Computed values

Task: estimate the PBEsol result for TiTaMo$_2$O$_6$ in R3, #146 (remark: without LO-TO splitting).
Answer: top zone-centre optical mode 616 cm-1

Task: estimate the MEAM (force field) result for Si$_3$C$_2$ in Cm, #8 (+1.6% biaxial strain parallel to (001), zero out-of-plane strain) (remark: doubtful: it relaxed to a cell whose proportions differ from the given one's by over 8%; without LO-TO splitting).
Answer: top zone-centre optical mode 1088 cm-1

Q: What does MACE-MPA-0+D3(BJ) (machine-learned potential) give for InGa$_3$Te$_3$S in P3m1, #156 (under 1.5 GPa) (remark: without LO-TO splitting)?
A: The top zone-centre optical mode is 269 cm-1.

Task: estimate the r2SCAN+rVV10 result for ZrHf$_2$SSe$_5$ in P3m1, #156 (remark: without LO-TO splitting).
Answer: top zone-centre optical mode 319 cm-1

Task: estimate the r2SCAN result for LiInTe$_2$ (lithium indium ditelluride) in P$\bar{3}$m1, #164 (remark: without LO-TO splitting).
Answer: top zone-centre optical mode 235 cm-1

Task: estimate the r2SCAN result for In$_2$AlGaP$_3$As in Cm, #8 (-0.5% (010) biaxial strain) (remark: without LO-TO splitting).
Answer: top zone-centre optical mode 402 cm-1

Task: estimate the PBEsol result for Al$_5$N$_2$AsSb$_2$ in R3m, #160 (remark: without LO-TO splitting).
Answer: top zone-centre optical mode 734 cm-1

Task: estimate the PBEsol result for CaIn$_2$PbBr$_6$ in R3, #146 (remark: without LO-TO splitting).
Answer: top zone-centre optical mode 179 cm-1

Q: What does PBEsol give for Ga$_2$Al$_3$P$_2$N$_3$ in R3m, #160 (remark: without LO-TO splitting)?
A: The top zone-centre optical mode is 712 cm-1.

Q: What does r2SCAN give for GaB$_2$Sb$_3$ in P3m1, #156 (remark: without LO-TO splitting)?
A: The top zone-centre optical mode is 580 cm-1.

Q: What does LDA give for AsGaO2S in P4mm (remark: without LO-TO splitting)?
A: The top zone-centre optical mode is 614 cm-1.

Task: estimate the PET-MAD-S 1.6 (machine-learned potential) result for OsGe in P2$_1$3, #198 (remark: without LO-TO splitting).
Answer: top zone-centre optical mode 326 cm-1

Task: estimate the PBEsol result for HgInPTe in R3m, #160 (remark: without LO-TO splitting).
Answer: top zone-centre optical mode 291 cm-1

Q: What does PBEsol give for HfPt$_7$ in Fm$\bar{3}$m, #225 (remark: without LO-TO splitting)?
A: The top zone-centre optical mode is 193 cm-1.

Q: What does HSE06 give for ZrPdGa in P-6m2 (remark: without LO-TO splitting)?
A: The top zone-centre optical mode is 223 cm-1.

Task: estimate the r2SCAN result for HfSnO$_4$ in C2/c, #15 (-0.75% (100) biaxial strain) (remark: without LO-TO splitting).
Answer: top zone-centre optical mode 754 cm-1